r²SCAN predicts that Gd₆IrO₁₂ (R3̄) has a shear modulus G of 67 GPa and a Young's modulus of 175 GPa.

r²SCAN predicts that melilite-type Sr₂ZnGe₂O₇ has a shear modulus G of 38 GPa and a Young's modulus of 100 GPa.

r²SCAN+rVV10 gives CaGa₂P₂ (P6₃/mmc) a shear modulus G of 54 GPa and a Young's modulus of 131 GPa.

r²SCAN+rVV10 gives Sc₄TeS₂ (R3̄m) a shear modulus G of 45 GPa and a Young's modulus of 114 GPa.

r²SCAN+rVV10 predicts that Cd₃Te₂Se (Cc) has a shear modulus G of 14 GPa and a Young's modulus of 38 GPa.

r²SCAN predicts that NbTcBe₄ (P6₃mc) has a shear modulus G of 151 GPa and a Young's modulus of 361 GPa.

r²SCAN gives oP10-FeB₄ a shear modulus G of 206 GPa and a Young's modulus of 498 GPa.

r²SCAN predicts that ZrWO₄ (I4₁/amd) has a shear modulus G of 137 GPa and a Young's modulus of 354 GPa.

r²SCAN+U predicts that Li3CrV2O6 (C2/m) has a shear modulus G of 83 GPa and a Young's modulus of 206 GPa.

r²SCAN predicts that AgZrF₆ (P1̄) has a shear modulus G of 12 GPa and a Young's modulus of 28 GPa.

r²SCAN gives Ba3OTe2 (Pnma) a shear modulus G of 17 GPa and a Young's modulus of 43 GPa.

r²SCAN+rVV10 predicts that Sb₅S₈ (F4̄3m) has a shear modulus G of 4 GPa and a Young's modulus of 11 GPa.